Relaxed structures from a DFT study of N on Si's site at the Si core of the basal 90° Shockley partial in SiC (P63mc)

They can include metastable forms and reference structures, such as a clean host or a free molecule. Learned potentials proposed many of the starting structures, and made any amorphous part.

The defect in the dipole's cell (C448NSi447, charge +1), relaxed in r2SCAN:
896
Lattice="19.5304 -20.1947 -1.4829 17.7455 20.1947 1.5496 0 0 12.3107" pbc="T T T"
C 7.009 -2.981 -0.084
Si 5.331 -2.255 -0.102
C 19.106 -17.967 -0.029
Si 20.905 -17.344 -0.031
C 15.697 -15.419 -0.007
C 20.986 -15.45 -0.008
Si 17.47 -14.796 -0.004
Si 22.779 -14.826 -0.002
C 17.502 -12.905 0.015
C 22.817 -12.92 0.023
Si 15.739 -12.277 0.017
Si 21.044 -12.286 0.022
Si 26.39 -12.314 0.046
C 10.43 -10.424 0.025
C 15.736 -10.398 0.034
C 21.053 -10.39 0.04
Si 13.964 -9.781 0.034
Si 19.273 -9.76 0.041
Si 24.619 -9.749 0.049
C 8.648 -7.957 0.006
Si 10.42 -7.36 0.038
C 31.802 -5.293 0.031
Si 6.934 -4.855 -0.032
Si 28.176 -4.585 0.048
C 33.724 -2.801 -0.001
C 28.148 -2.618 0.029
Si 31.961 -2.128 -0.012
C 26.4 -10.394 0.052
C 13.941 -7.903 0.052
C 19.25 -7.863 0.06
C 24.615 -7.83 0.063
C 29.971 -7.817 0.054
Si 15.695 -7.26 0.06
Si 21.021 -7.232 0.064
Si 26.397 -7.181 0.065
C 10.411 -5.511 0.062
C 15.644 -5.376 0.084
C 20.967 -5.34 0.083
C 26.381 -5.257 0.077
Si 12.138 -4.821 0.084
Si 17.391 -4.729 0.088
Si 22.735 -4.697 0.089
C 12.083 -2.935 0.131
C 17.277 -2.836 0.11
C 22.622 -2.801 0.114
Si 15.48 -2.219 0.122
Si 20.792 -2.191 0.111
Si 26.246 -2.107 0.113
C 15.257 -0.334 0.149
C 20.583 -0.306 0.129
Si 18.77 0.323 0.123
Si 10.319 -2.409 0.156
C 25.979 -0.228 0.222
Si 13.427 0.279 0.196
Si 24.063 0.378 0.153
C 9.896 -0.575 0.453
C 8.308 -0.56 1.101
C 29.637 -0.07 1.201
C 4.434 -2.876 1.449
Si 7.888 -2.393 1.442
C 2.927 -0.318 1.415
Si 4.758 0.292 1.367
Si 31.442 0.414 1.433
C 4.938 2.184 1.431
Si 6.779 2.768 1.439
Si 18.253 -17.33 1.514
C 23.659 -15.471 1.533
C 18.332 -15.439 1.532
Si 14.841 -14.773 1.535
Si 20.115 -14.81 1.535
Si 7.767 -7.353 1.538
C 7.779 -5.498 1.522
C 30.981 -2.721 1.538
Si 2.71 -2.214 1.453
Si 34.665 -2.18 1.532
Si 29.197 -1.999 1.485
C 34.875 -0.286 1.498
Si 36.683 0.336 1.507
C 31.613 2.289 1.518
Si 33.38 2.893 1.524
Si 28.184 2.973 1.53
C 6.822 4.677 1.495
C 28.196 4.83 1.533
Si 29.956 5.442 1.547
Si 10.43 10.442 1.545
C 15.798 12.315 1.532
C 21.1 12.282 1.535
Si 17.583 12.934 1.529
Si 22.872 12.885 1.536
Si 12.237 12.988 1.531
C 17.641 14.827 1.508
C 22.907 14.761 1.512
Si 14.093 15.495 1.508
Si 19.433 15.453 1.502
C 19.55 17.35 1.472
Si 17.807 17.998 1.474
C 14.86 -12.893 1.554
C 20.153 -12.912 1.557
C 25.49 -12.944 1.578
Si 13.095 -12.274 1.555
Si 18.386 -12.281 1.558
Si 23.714 -12.295 1.568
C 13.088 -10.409 1.569
C 18.389 -10.393 1.576
C 23.726 -10.388 1.584
Si 11.314 -9.81 1.567
Si 16.614 -9.765 1.577
Si 21.943 -9.755 1.583
Si 27.292 -9.746 1.594
C 11.301 -7.95 1.577
C 16.588 -7.876 1.596
C 21.928 -7.85 1.6
C 27.296 -7.815 1.6
Si 13.053 -7.3 1.593
Si 18.351 -7.244 1.601
Si 23.706 -7.211 1.604
Si 29.079 -7.169 1.593
C 13.018 -5.426 1.619
C 18.294 -5.356 1.622
C 23.666 -5.309 1.622
C 29.091 -5.231 1.582
Si 9.541 -4.92 1.602
Si 14.751 -4.753 1.627
Si 20.052 -4.716 1.626
Si 25.445 -4.647 1.625
Si 30.914 -4.639 1.57
C 19.935 -2.822 1.647
Si 18.124 -2.203 1.65
C 10.511 2.085 1.648
C 15.941 2.202 1.647
C 21.261 2.227 1.634
C 26.442 2.372 1.63
Si 12.305 2.77 1.646
Si 17.703 2.838 1.635
Si 22.995 2.875 1.637
C 12.238 4.674 1.603
C 17.617 4.727 1.607
C 22.929 4.755 1.602
Si 8.628 5.288 1.561
Si 14.021 5.334 1.602
Si 19.38 5.366 1.603
Si 24.671 5.421 1.591
C 8.638 7.222 1.555
C 13.993 7.243 1.578
C 19.341 7.257 1.581
C 24.648 7.289 1.574
C 29.956 7.31 1.563
Si 12.205 7.868 1.57
Si 17.559 7.882 1.577
Si 22.872 7.89 1.576
Si 28.184 7.914 1.564
C 12.206 9.784 1.552
C 17.55 9.773 1.557
C 22.859 9.761 1.562
Si 15.776 10.411 1.552
Si 21.09 10.395 1.556
Si 26.399 10.375 1.566
C 9.556 -3.089 1.667
C 14.651 -2.86 1.658
C 25.359 -2.741 1.651
Si 12.866 -2.261 1.68
Si 23.497 -2.167 1.652
C 17.924 -0.317 1.663
C 23.268 -0.283 1.687
Si 16.107 0.309 1.678
Si 21.436 0.339 1.66
C 12.578 -0.378 1.762
Si 26.689 0.537 1.837
Si 10.705 0.185 1.892
Si 7.491 0.206 2.749
Si 28.859 0.567 2.801
C 5.617 -0.361 2.878
Si 20.904 -17.345 3.047
Si 6.933 -4.855 3.046
C 7.009 -2.981 2.994
Si 5.331 -2.255 2.976
C 32.232 -0.254 2.993
Si 2.071 0.322 2.964
Si 34.037 0.355 3.034
C 7.686 2.105 2.969
C 2.241 2.213 2.986
Si 4.057 2.826 2.979
Si 5.932 5.333 3.035
C 14.97 14.848 3.048
C 20.287 14.807 3.046
Si 22.068 15.421 3.042
Si 16.775 15.468 3.043
C 16.889 17.367 3.018
C 19.104 -17.968 3.051
C 20.986 -15.45 3.07
C 15.694 -15.422 3.07
Si 17.468 -14.799 3.074
Si 22.779 -14.827 3.076
C 17.502 -12.906 3.093
C 22.816 -12.921 3.101
Si 15.74 -12.274 3.095
Si 21.044 -12.286 3.1
Si 26.39 -12.314 3.124
C 10.429 -10.423 3.102
C 15.737 -10.396 3.113
C 21.053 -10.39 3.118
C 26.4 -10.394 3.13
Si 13.963 -9.78 3.112
Si 19.273 -9.76 3.119
Si 24.62 -9.748 3.126
C 8.647 -7.957 3.083
C 13.94 -7.902 3.13
C 19.25 -7.863 3.137
C 24.616 -7.828 3.14
C 29.971 -7.819 3.132
Si 10.419 -7.36 3.116
Si 15.695 -7.26 3.138
Si 21.022 -7.232 3.142
Si 26.399 -7.176 3.142
C 10.411 -5.511 3.14
C 31.806 -5.304 3.107
Si 28.18 -4.567 3.113
C 33.728 -2.804 3.076
C 28.171 -2.577 3.078
Si 31.963 -2.139 3.066
C 34.213 2.243 3.06
C 29.023 2.4 3.063
Si 9.545 2.693 3.139
Si 30.783 2.951 3.06
C 9.529 4.628 3.118
C 14.937 4.711 3.146
C 20.281 4.735 3.144
C 25.555 4.82 3.129
C 30.82 4.818 3.081
Si 11.322 5.298 3.132
Si 16.71 5.355 3.141
Si 22.034 5.38 3.139
Si 27.311 5.448 3.089
C 11.312 7.223 3.111
C 16.672 7.254 3.119
C 22 7.264 3.118
C 27.302 7.31 3.098
Si 9.532 7.867 3.095
Si 14.885 7.876 3.114
Si 20.221 7.883 3.116
Si 25.525 7.904 3.11
C 9.538 9.793 3.084
C 14.881 9.777 3.094
C 20.208 9.766 3.098
C 25.514 9.764 3.105
Si 13.104 10.423 3.087
Si 18.438 10.405 3.092
Si 23.739 10.382 3.098
C 13.123 12.339 3.071
C 18.456 12.301 3.072
C 23.74 12.255 3.08
Si 20.234 12.918 3.069
Si 14.918 12.95 3.068
C 15.644 -5.376 3.162
C 20.969 -5.338 3.16
C 26.384 -5.249 3.153
Si 12.138 -4.821 3.162
Si 17.391 -4.729 3.165
Si 22.737 -4.695 3.165
C 12.083 -2.936 3.209
C 17.277 -2.836 3.187
C 22.626 -2.798 3.187
Si 10.319 -2.409 3.234
Si 15.48 -2.22 3.199
Si 20.796 -2.19 3.185
Si 26.233 -2.073 3.197
C 15.257 -0.334 3.226
C 20.595 -0.305 3.196
Si 18.777 0.323 3.195
C 13.247 2.171 3.198
C 18.612 2.215 3.175
C 23.877 2.256 3.178
Si 15.02 2.819 3.18
Si 20.361 2.851 3.17
Si 25.579 2.962 3.168
C 25.871 -0.216 3.334
Si 13.427 0.279 3.274
Si 24.074 0.37 3.251
C 9.896 -0.575 3.531
C 8.308 -0.56 4.179
C 29.626 -0.195 4.389
Si 4.757 0.292 4.445
C 4.433 -2.876 4.527
Si 7.888 -2.393 4.52
Si 2.709 -2.214 4.532
C 2.926 -0.318 4.494
Si 31.414 0.393 4.521
C 4.938 2.183 4.509
Si 6.779 2.767 4.517
C 19.549 17.35 4.55
C 18 19.893 4.529
Si 18.247 -17.331 4.591
C 23.658 -15.471 4.611
C 18.33 -15.44 4.609
Si 14.839 -14.774 4.611
Si 20.113 -14.811 4.613
C 14.86 -12.894 4.631
C 20.153 -12.912 4.634
Si 13.095 -12.272 4.632
Si 18.386 -12.281 4.636
Si 23.714 -12.295 4.646
C 13.088 -10.408 4.648
Si 11.313 -9.812 4.646
Si 7.766 -7.354 4.616
C 7.779 -5.498 4.599
Si 30.922 -4.654 4.647
C 30.994 -2.753 4.616
Si 34.662 -2.182 4.611
Si 29.209 -2.051 4.586
C 34.868 -0.288 4.582
Si 36.678 0.335 4.587
C 31.594 2.278 4.589
Si 33.369 2.886 4.599
Si 28.175 3.021 4.613
C 6.821 4.677 4.572
C 28.186 4.865 4.625
Si 8.628 5.288 4.639
Si 29.955 5.452 4.623
C 8.638 7.222 4.633
C 29.958 7.318 4.641
Si 12.205 7.868 4.647
Si 28.183 7.915 4.641
C 12.207 9.784 4.629
C 17.551 9.773 4.635
C 22.858 9.763 4.639
Si 10.43 10.442 4.623
Si 15.776 10.411 4.629
Si 21.089 10.396 4.633
Si 26.398 10.375 4.643
C 15.797 12.314 4.61
C 21.099 12.282 4.613
Si 17.583 12.934 4.607
Si 22.871 12.885 4.613
Si 12.239 12.983 4.607
C 17.64 14.827 4.586
C 22.907 14.761 4.59
Si 14.095 15.491 4.585
Si 19.432 15.453 4.58
Si 17.806 17.997 4.552
C 25.49 -12.944 4.655
C 18.389 -10.393 4.654
C 23.726 -10.388 4.661
Si 16.614 -9.764 4.655
Si 21.943 -9.755 4.661
Si 27.292 -9.746 4.672
C 11.301 -7.951 4.656
C 16.588 -7.875 4.674
C 21.928 -7.85 4.678
C 27.295 -7.815 4.677
Si 13.053 -7.3 4.671
Si 18.351 -7.243 4.679
Si 23.706 -7.21 4.682
Si 29.077 -7.166 4.668
C 13.018 -5.427 4.697
C 18.295 -5.355 4.7
C 23.666 -5.309 4.698
C 29.089 -5.225 4.657
Si 9.541 -4.92 4.68
Si 14.751 -4.753 4.705
Si 20.052 -4.715 4.703
Si 25.445 -4.646 4.701
C 9.556 -3.089 4.744
C 14.651 -2.86 4.736
C 19.936 -2.821 4.721
C 25.354 -2.743 4.731
Si 18.125 -2.202 4.725
Si 23.49 -2.16 4.731
C 17.926 -0.316 4.736
Si 21.425 0.338 4.742
C 10.511 2.085 4.726
C 15.942 2.202 4.723
C 21.255 2.228 4.713
C 26.44 2.385 4.708
Si 12.305 2.77 4.724
Si 17.703 2.838 4.711
Si 22.99 2.876 4.711
C 12.239 4.674 4.681
C 17.618 4.726 4.684
C 22.927 4.757 4.681
Si 14.022 5.334 4.679
Si 19.381 5.365 4.679
Si 24.669 5.428 4.667
C 13.993 7.242 4.656
C 19.342 7.257 4.658
C 24.648 7.295 4.653
Si 17.559 7.881 4.654
Si 22.872 7.892 4.654
Si 12.866 -2.261 4.758
C 12.578 -0.378 4.84
C 23.231 -0.28 4.771
Si 16.108 0.309 4.753
Si 26.632 0.541 4.938
Si 10.705 0.185 4.969
Si 7.492 0.206 5.826
Si 28.825 0.549 5.911
C 5.618 -0.361 5.955
Si 2.068 0.322 6.043
C 7.686 2.105 6.046
C 19.1 -17.969 6.128
Si 20.902 -17.345 6.125
C 20.984 -15.451 6.148
C 15.692 -15.423 6.147
Si 6.934 -4.855 6.123
C 7.009 -2.981 6.072
Si 5.331 -2.255 6.053
Si 31.958 -2.147 6.146
C 32.214 -0.257 6.084
Si 34.023 0.354 6.117
C 2.24 2.213 6.064
C 34.205 2.242 6.137
C 29.017 2.391 6.13
Si 4.056 2.826 6.057
Si 30.776 2.946 6.132
Si 5.932 5.333 6.113
C 13.123 12.337 6.149
C 18.456 12.301 6.15
Si 14.917 12.949 6.146
Si 20.233 12.918 6.147
C 14.97 14.847 6.127
C 20.286 14.808 6.124
Si 22.068 15.421 6.12
Si 16.774 15.468 6.122
C 16.887 17.366 6.097
Si 17.467 -14.799 6.151
Si 22.778 -14.827 6.153
C 17.501 -12.907 6.171
C 22.816 -12.921 6.179
Si 15.739 -12.275 6.173
Si 21.043 -12.286 6.177
Si 26.39 -12.314 6.201
C 10.428 -10.425 6.183
C 15.737 -10.397 6.19
C 21.053 -10.39 6.195
C 26.4 -10.394 6.207
Si 13.963 -9.781 6.191
Si 19.273 -9.76 6.197
Si 24.62 -9.748 6.204
C 8.648 -7.957 6.161
C 13.94 -7.903 6.208
C 19.25 -7.863 6.215
C 24.615 -7.829 6.218
C 29.97 -7.816 6.21
Si 10.419 -7.36 6.194
Si 15.695 -7.26 6.216
Si 21.021 -7.232 6.219
Si 26.398 -7.178 6.219
C 10.411 -5.511 6.218
C 15.644 -5.376 6.239
C 20.967 -5.339 6.238
C 26.382 -5.254 6.231
C 31.807 -5.31 6.189
Si 12.138 -4.821 6.24
Si 17.391 -4.728 6.243
Si 22.735 -4.696 6.242
Si 28.176 -4.572 6.196
C 33.725 -2.806 6.156
C 28.167 -2.593 6.169
Si 9.546 2.693 6.217
Si 20.358 2.852 6.247
Si 25.571 2.972 6.236
C 9.529 4.628 6.196
C 14.938 4.711 6.224
C 20.28 4.737 6.223
C 25.551 4.828 6.209
C 30.817 4.816 6.157
Si 11.322 5.298 6.21
Si 16.711 5.355 6.219
Si 22.034 5.382 6.216
Si 27.305 5.466 6.172
C 11.312 7.224 6.188
C 16.673 7.254 6.196
C 22 7.265 6.197
C 27.298 7.322 6.181
Si 9.532 7.868 6.173
Si 14.885 7.876 6.191
Si 20.221 7.884 6.194
Si 25.523 7.909 6.19
C 9.537 9.793 6.162
C 14.882 9.777 6.172
C 20.208 9.767 6.175
C 25.512 9.767 6.184
Si 13.104 10.422 6.165
Si 18.438 10.405 6.17
Si 23.738 10.383 6.176
C 23.739 12.256 6.157
C 12.083 -2.935 6.287
C 17.278 -2.835 6.264
C 22.62 -2.801 6.264
Si 10.319 -2.409 6.312
Si 15.481 -2.219 6.276
Si 20.791 -2.189 6.263
Si 26.225 -2.081 6.274
C 15.258 -0.334 6.303
C 20.577 -0.305 6.275
Si 18.769 0.323 6.273
Si 24.043 0.369 6.325
C 13.248 2.171 6.275
C 18.608 2.215 6.254
C 23.87 2.258 6.256
Si 15.021 2.819 6.258
C 25.837 -0.224 6.427
Si 13.428 0.279 6.351
C 9.897 -0.575 6.608
C 8.309 -0.56 7.256
C 29.595 -0.189 7.548
Si 4.758 0.292 7.522
C 4.434 -2.877 7.604
Si 7.889 -2.393 7.597
Si 2.71 -2.214 7.609
C 2.928 -0.318 7.57
Si 31.39 0.395 7.614
C 4.939 2.183 7.587
Si 6.779 2.767 7.594
C 6.822 4.677 7.65
C 19.547 17.351 7.628
Si 17.803 17.997 7.632
C 17.994 19.893 7.61
Si 18.246 -17.331 7.669
C 23.658 -15.471 7.688
C 18.329 -15.44 7.687
Si 14.839 -14.774 7.689
Si 20.113 -14.811 7.69
C 14.859 -12.894 7.709
C 20.152 -12.913 7.712
C 25.49 -12.944 7.733
Si 13.094 -12.276 7.711
Si 18.385 -12.282 7.714
Si 23.714 -12.295 7.723
C 13.088 -10.411 7.727
C 18.389 -10.394 7.732
C 23.726 -10.388 7.739
Si 11.314 -9.811 7.724
Si 16.614 -9.765 7.733
Si 21.943 -9.755 7.738
Si 27.291 -9.746 7.749
C 11.302 -7.95 7.733
Si 7.767 -7.354 7.694
Si 13.053 -7.3 7.749
Si 29.076 -7.165 7.748
C 7.779 -5.498 7.677
C 29.086 -5.223 7.74
Si 30.918 -4.653 7.724
C 30.985 -2.752 7.697
Si 34.655 -2.181 7.692
Si 29.198 -2.049 7.683
C 34.85 -0.287 7.667
Si 36.67 0.336 7.668
C 31.588 2.278 7.666
Si 33.364 2.886 7.676
Si 28.175 3.023 7.681
C 28.185 4.864 7.701
Si 8.628 5.288 7.717
Si 24.669 5.426 7.748
Si 29.955 5.452 7.699
C 8.638 7.222 7.711
C 13.993 7.243 7.733
C 19.341 7.258 7.736
C 24.649 7.293 7.735
C 29.958 7.316 7.718
Si 12.205 7.868 7.725
Si 17.559 7.882 7.732
Si 22.872 7.892 7.733
Si 28.183 7.913 7.724
C 12.206 9.784 7.707
C 17.55 9.773 7.712
C 22.858 9.762 7.717
Si 10.429 10.443 7.7
Si 15.775 10.411 7.707
Si 21.089 10.396 7.711
Si 26.398 10.375 7.722
C 15.797 12.315 7.689
C 21.099 12.282 7.69
Si 17.582 12.934 7.685
Si 22.871 12.885 7.691
Si 12.239 12.98 7.687
C 17.639 14.828 7.665
C 22.907 14.761 7.668
Si 14.094 15.49 7.664
Si 19.431 15.453 7.658
C 16.588 -7.876 7.752
C 21.927 -7.851 7.755
C 27.295 -7.815 7.756
Si 18.351 -7.243 7.757
Si 23.705 -7.212 7.759
C 13.018 -5.426 7.775
C 18.294 -5.355 7.777
C 23.663 -5.311 7.776
Si 9.541 -4.92 7.758
Si 14.751 -4.753 7.783
Si 20.052 -4.715 7.781
Si 25.442 -4.653 7.777
C 9.556 -3.089 7.822
C 14.652 -2.86 7.813
C 19.935 -2.821 7.801
C 25.346 -2.753 7.805
Si 12.867 -2.261 7.835
Si 18.124 -2.202 7.804
Si 23.48 -2.165 7.807
C 17.923 -0.316 7.816
C 23.202 -0.285 7.842
Si 16.107 0.309 7.833
Si 21.405 0.338 7.818
C 10.512 2.085 7.804
C 15.941 2.202 7.802
C 21.251 2.229 7.792
C 26.435 2.39 7.775
Si 12.305 2.77 7.801
Si 17.702 2.838 7.79
Si 22.986 2.879 7.786
C 12.239 4.674 7.759
C 17.617 4.727 7.763
C 22.926 4.759 7.761
Si 14.022 5.334 7.757
Si 19.381 5.366 7.757
C 12.579 -0.378 7.917
Si 10.705 0.185 8.047
Si 26.608 0.55 7.996
Si 7.492 0.206 8.903
C 5.618 -0.361 9.032
Si 28.769 0.585 9.05
C 7.009 -2.981 9.149
Si 5.331 -2.255 9.131
Si 2.071 0.322 9.117
C 7.686 2.105 9.124
C 2.241 2.213 9.14
Si 4.057 2.826 9.134
C 19.104 -17.968 9.203
Si 20.904 -17.344 9.201
C 20.986 -15.45 9.225
C 15.691 -15.423 9.225
Si 17.467 -14.799 9.23
Si 22.779 -14.827 9.231
C 17.501 -12.907 9.249
C 8.648 -7.958 9.239
Si 6.934 -4.855 9.201
C 33.713 -2.798 9.238
Si 31.939 -2.139 9.229
C 32.165 -0.25 9.187
Si 34.005 0.356 9.206
C 34.201 2.242 9.215
C 29.02 2.405 9.202
Si 30.78 2.952 9.207
C 30.817 4.817 9.234
Si 5.932 5.333 9.19
C 9.537 9.793 9.239
C 14.881 9.777 9.25
Si 13.104 10.423 9.245
Si 18.438 10.405 9.248
C 13.122 12.338 9.23
C 18.456 12.301 9.227
C 23.74 12.254 9.235
Si 20.233 12.918 9.225
Si 14.917 12.95 9.225
C 14.968 14.849 9.207
C 20.286 14.807 9.202
Si 22.068 15.421 9.198
Si 16.773 15.469 9.2
C 16.883 17.368 9.177
C 22.816 -12.921 9.256
Si 15.738 -12.277 9.251
Si 21.044 -12.286 9.255
Si 26.39 -12.314 9.279
C 10.43 -10.425 9.259
C 15.736 -10.399 9.269
C 21.053 -10.39 9.273
C 26.4 -10.394 9.285
Si 13.964 -9.781 9.268
Si 19.273 -9.76 9.274
Si 24.62 -9.748 9.281
C 13.941 -7.903 9.286
C 19.25 -7.863 9.293
C 24.616 -7.829 9.295
C 29.97 -7.817 9.287
Si 10.42 -7.36 9.271
Si 15.695 -7.26 9.294
Si 21.021 -7.232 9.297
Si 26.399 -7.177 9.297
C 10.412 -5.511 9.295
C 15.644 -5.376 9.317
C 20.967 -5.339 9.316
C 31.801 -5.3 9.271
C 26.382 -5.25 9.31
Si 12.138 -4.82 9.317
Si 17.391 -4.728 9.32
Si 22.735 -4.697 9.321
Si 28.177 -4.566 9.282
C 17.278 -2.835 9.342
C 22.62 -2.8 9.346
C 28.162 -2.564 9.266
Si 20.789 -2.189 9.343
Si 26.211 -2.102 9.345
C 18.608 2.215 9.333
C 23.872 2.258 9.334
Si 9.546 2.693 9.294
Si 15.02 2.819 9.336
Si 20.357 2.852 9.327
Si 25.577 2.966 9.302
C 9.53 4.628 9.274
C 14.937 4.711 9.302
C 20.279 4.736 9.301
C 25.555 4.816 9.294
Si 11.322 5.298 9.288
Si 16.71 5.355 9.297
Si 22.032 5.382 9.295
Si 27.316 5.439 9.261
C 11.312 7.224 9.266
C 16.672 7.254 9.274
C 21.998 7.265 9.275
C 27.303 7.302 9.267
Si 9.532 7.868 9.25
Si 14.885 7.876 9.269
Si 20.22 7.884 9.272
Si 25.526 7.903 9.271
C 20.208 9.767 9.253
C 25.515 9.763 9.262
Si 23.74 10.381 9.254
C 12.083 -2.935 9.364
Si 10.319 -2.409 9.389
Si 15.48 -2.219 9.354
C 15.257 -0.334 9.382
C 20.577 -0.304 9.36
Si 13.428 0.279 9.429
Si 18.767 0.323 9.355
Si 23.993 0.37 9.387
C 13.247 2.171 9.353
C 25.783 -0.244 9.46
C 9.897 -0.575 9.686
C 8.309 -0.56 10.334
C 2.928 -0.318 10.647
Si 4.758 0.292 10.6
Si 18.253 -17.328 10.745
C 4.434 -2.877 10.682
Si 7.889 -2.393 10.675
Si 2.71 -2.214 10.686
C 34.874 -0.286 10.731
Si 36.682 0.336 10.738
Si 31.357 0.425 10.726
C 4.939 2.183 10.664
C 31.59 2.289 10.745
Si 6.779 2.768 10.672
C 6.822 4.677 10.728
C 17.64 14.828 10.742
C 22.907 14.761 10.745
Si 14.09 15.495 10.743
Si 19.432 15.453 10.736
C 19.549 17.35 10.705
Si 17.805 17.997 10.708
C 18.001 19.893 10.682
C 23.659 -15.471 10.765
C 18.332 -15.438 10.764
Si 14.836 -14.784 10.769
Si 20.115 -14.81 10.768
C 14.855 -12.901 10.786
C 20.153 -12.912 10.79
C 25.49 -12.944 10.81
Si 13.092 -12.277 10.788
Si 18.386 -12.281 10.791
Si 23.714 -12.295 10.801
C 13.088 -10.412 10.803
C 18.389 -10.393 10.809
C 23.726 -10.388 10.816
Si 11.314 -9.811 10.8
Si 16.614 -9.765 10.811
Si 21.943 -9.755 10.816
Si 27.291 -9.746 10.827
C 11.302 -7.95 10.811
C 16.588 -7.876 10.829
C 21.927 -7.851 10.833
C 27.295 -7.815 10.833
Si 7.767 -7.354 10.771
Si 13.053 -7.3 10.826
Si 18.351 -7.243 10.835
Si 23.705 -7.213 10.837
Si 29.077 -7.168 10.825
C 7.779 -5.498 10.755
C 29.085 -5.227 10.817
Si 9.541 -4.92 10.835
Si 30.907 -4.634 10.803
C 30.956 -2.711 10.781
Si 34.662 -2.179 10.766
Si 29.15 -2.002 10.824
Si 28.212 2.949 10.786
Si 33.369 2.889 10.755
C 12.239 4.674 10.836
C 17.617 4.727 10.841
C 22.926 4.758 10.838
C 28.195 4.807 10.804
Si 8.628 5.288 10.794
Si 14.021 5.334 10.835
Si 19.38 5.366 10.836
Si 24.667 5.424 10.827
Si 29.955 5.435 10.782
C 8.638 7.222 10.788
C 13.993 7.243 10.811
C 19.341 7.258 10.814
C 24.647 7.29 10.811
C 29.954 7.304 10.797
Si 12.205 7.868 10.803
Si 17.559 7.882 10.81
Si 22.871 7.891 10.811
Si 28.184 7.913 10.802
C 12.206 9.784 10.785
C 17.55 9.773 10.79
C 22.859 9.761 10.795
Si 10.429 10.442 10.778
Si 15.775 10.411 10.785
Si 21.09 10.396 10.789
Si 26.399 10.375 10.799
C 15.797 12.315 10.766
C 21.1 12.282 10.768
Si 17.583 12.934 10.763
Si 22.872 12.884 10.769
Si 12.237 12.985 10.767
C 13.018 -5.426 10.852
C 18.294 -5.355 10.855
C 23.663 -5.311 10.855
Si 14.751 -4.753 10.861
Si 20.052 -4.716 10.859
Si 25.441 -4.654 10.858
C 9.556 -3.089 10.899
C 14.651 -2.86 10.891
C 19.935 -2.821 10.88
C 25.349 -2.75 10.89
Si 12.867 -2.261 10.913
Si 18.124 -2.202 10.883
Si 23.482 -2.167 10.889
C 17.923 -0.316 10.897
C 23.22 -0.283 10.934
C 29.438 -0.056 10.882
Si 16.106 0.309 10.912
Si 21.411 0.337 10.904
C 10.511 2.085 10.881
C 15.941 2.202 10.88
C 21.255 2.228 10.87
C 26.46 2.336 10.853
Si 12.305 2.77 10.879
Si 17.702 2.838 10.868
Si 22.987 2.88 10.866
C 12.578 -0.378 10.995
Si 26.447 0.537 10.97
Si 10.705 0.185 11.125
Si 7.492 0.206 11.981
C 5.618 -0.361 12.11
C 32.243 -0.247 12.224
Si 2.072 0.322 12.195
C 7.686 2.105 12.201
C 2.242 2.213 12.218
Si 4.057 2.826 12.211
Si 34.043 0.359 12.262
N 28.982 0.628 12.258
C 29.048 2.192 12.298
C 34.212 2.246 12.29
Si 30.786 2.921 12.298
C 30.806 4.794 12.317
Si 5.932 5.333 12.268
Si 27.313 5.448 12.331
C 11.312 7.223 12.344
C 27.3 7.308 12.336
Si 9.532 7.868 12.328
Si 14.885 7.876 12.347
Si 20.22 7.884 12.349
Si 25.525 7.905 12.345
C 9.537 9.793 12.317
C 14.881 9.777 12.327
C 20.208 9.766 12.331
C 25.514 9.764 12.339
Si 13.104 10.423 12.322
Si 18.438 10.405 12.325
Si 23.74 10.382 12.331
C 13.123 12.339 12.307
C 18.456 12.301 12.305
C 23.74 12.254 12.313
Si 20.234 12.918 12.302
Si 14.917 12.951 12.302
C 14.969 14.85 12.283
C 20.287 14.807 12.279
Si 22.069 15.421 12.275
Si 16.774 15.469 12.277
C 16.887 17.367 12.252
C 13.247 2.171 12.431
C 18.61 2.215 12.41
C 23.884 2.257 12.405
Si 9.546 2.693 12.372
Si 15.02 2.819 12.414
Si 20.359 2.852 12.405
Si 25.588 2.957 12.414
C 9.529 4.628 12.351
C 14.937 4.711 12.38
C 20.279 4.736 12.379
C 25.559 4.811 12.359
Si 11.322 5.298 12.366
Si 16.71 5.355 12.375
Si 22.032 5.381 12.373
C 16.672 7.254 12.352
C 21.998 7.264 12.352
C 18.002 19.893 13.759
